{"compound": "GeSiO4", "space_group": "#65", "system": "(001) biaxial strain, ε = +2%", "method": "HSE06@PBE", "calculated smallest direct gap [eV]": 4.785}